{"formula": "melt-quenched amorphous InGaZnO4 (quench rate 3 K/ps)", "case": "Ga atom (with a share of the trapped electrons; neighbours O at 1.86, 1.91 and 1.93 Å; nearest metal Zn at 2.54 Å; 1.45 Å from the defect) at an O vacancy (charge 0; the missing O was bonded to 1 In, 1 Ga and 2 Zn; nearest metals Ga at 1.5 Å, Zn at 1.5 Å, In at 2.2 Å, Zn at 2.5 Å and Zn at 3.6 Å)", "xc": "r2SCAN meta-GGA", "remark": "a learned potential made the glass", "gain of s electrons in the atom's sphere (relative to the same atom without the defect)": 0.09}